Calculated properties

According to DFT-PBEsol, the point defect Co_Zn in rhombohedral ZnInGaO₄ in R3m (ordered structure, neutral charge state, 3 unpaired electrons) has a radial distance R of the 3 nearest O atoms from Co of 1.98 Å, a Co–O distance (4th nearest O atom) of 2.00 Å and a Co–O distance (5th nearest O atom) of 2.35 Å.